First-principles data

PBEsol on rescaled r²SCAN geometries run on Ru (P63/mmc), cleavage through a sheet of Co on Ru sites in the (0001) plane, 7.9 Co per nm² or 1 per 2 primitive cells of the plane, neutral cell, cut between atomic planes 2.13 Å apart (remark: the same calculation in r2SCAN missed its lab check; may be of another magnetic state) finished: change in relaxed cleavage energy per cobalt atom (energy of segregation from the crystal to the cleaved surface, negative means embrittlement) = -0.20 eV, relative change in relaxed work of separation with respect to the pure crystal = -4.2 %